Calculated properties

Zn2SeTe [R-3m] by DFT (LDA) (remark: doubtful: it includes the strain energy of another functional's geometry) => formation energy -0.25 eV per atom
Pb2ClF5 [I4mm] by DFT-r2SCAN => formation energy -2.06 eV per atom
rhombohedral BiGaO3 [R3c] by DFT (LDA) => formation energy -1.82 eV per atom
monoclinic ZrNbSe2Te2 [P2/m] by vdW-DF3-opt2 => formation energy -0.87 eV per atom
orthorhombic WMoIrPt [Pmmm] by DFT-HSE06 (remark: doubtful: it includes the strain energy of another functional's geometry) => formation energy -0.31 eV per atom
monoclinic AgSbO2 [C2/c] by DFT-PBEsol => formation energy -0.83 eV per atom
rhombohedral PbSnSeTe [R-3m] by PET-OMat-S (machine-learned potential) => formation energy -0.42 eV per atom
In3Bi3S2Se2Te5 [Cm] by r²SCAN+D3(BJ) => formation energy -0.42 eV per atom
rhombohedral CsScSeTe [R3m] by MS-B86bl => formation energy -1.43 eV per atom
cubic BaSc2Mg [Fm-3m] by DFT-r2SCAN => formation energy 0.35 eV per atom
Cd5ZnS4Te2 [P3m1] by vdW-DF3-opt1 => formation energy -0.55 eV per atom
LaPtNiSn [R3m] by DFT-r2SCAN => formation energy -0.74 eV per atom
orthorhombic Ru2PdPtO8 [Immm] by r²SCAN+rVV10 => formation energy -0.91 eV per atom
tetragonal TaPd6Al [P4/mmm] by r²SCAN+SOC => formation energy -0.59 eV per atom
tetragonal Ba2MgS2Br2 [I4/mmm] by DFT-PBEsol => formation energy -2.05 eV per atom
trigonal Mg2HgZn5Te8 [P3m1] by DFT-HSE06 => formation energy -0.67 eV per atom
hexagonal NaZnAs [P-6m2] by MACE-MPA-0 (machine-learned potential) => formation energy -0.39 eV per atom
trigonal TiPtS3Se [P3m1] by DFT (LDA) => formation energy -0.93 eV per atom
monoclinic La6Al3Ga2Ge [C2] by DFT-r2SCAN => formation energy -0.62 eV per atom
tetragonal Sc2TiNbGe2 [P-4m2] by LDA+SOC (remark: doubtful: it includes the strain energy of another functional's geometry) => formation energy -0.74 eV per atom
rhombohedral CsTlBr2 [R-3m] by PET-OMAD-S (machine-learned potential) => formation energy -1.37 eV per atom
trigonal ordered MoAs0.25P1.75 [P3m1] by DFT-r2SCAN => formation energy -0.50 eV per atom
Sr2AgAs [R-3m] by DFT-PBEsol => formation energy -0.63 eV per atom
tetragonal MgCu2SbS4 [I-42m] by r²SCAN+SOC (remark: doubtful: it includes the strain energy of another functional's geometry) => formation energy -0.57 eV per atom
cubic La3Cd [Pm-3m] by DFT-PBEsol => formation energy -0.14 eV per atom
WAl5 [R32] by DFT-HSE06 => formation energy -0.17 eV per atom
cubic CoAlSb [F-43m] by optPBE-vdW => formation energy -0.26 eV per atom
monoclinic LuNbS4 [C2/c] by SevenNet-0 (machine-learned potential) => formation energy -1.23 eV per atom
tetragonal LaCu4 [I4/mmm] by DFT-HSE06 => formation energy -0.09 eV per atom
CuAlO2 [I-42d] by MACE-MPA-0 (machine-learned potential) => formation energy -2.02 eV per atom
Ta2WMoSe8 [P3m1] by DFT-HSE06 (remark: doubtful: it includes the strain energy of another functional's geometry) => formation energy -0.79 eV per atom
tetragonal SrNbNiAs2 [I-4m2] by r²SCAN+rVV10 => formation energy -0.79 eV per atom